Computed values

formula, system, method, remark, ¹⁷O quadrupole coupling C_Q (eQV_zz/h) [MHz]
low-density a-InGaZnO₄ model with ρ = 4.75 g·cm⁻³, "O atom (bonded to 1 Ga and 2 Zn; 3.41 Å from the defect) at interstitial H (charge +1; as a hydroxyl; nearest metals Ga at 2.5 Å, Ga at 2.7 Å, In at 2.8 Å, Ga at 3.3 Å and Ga at 3.9 Å)", HSE06 on r2SCAN geometries, such values missed their lab check; a learned potential made the glass; includes a lasting rearrangement of the glass, 4.62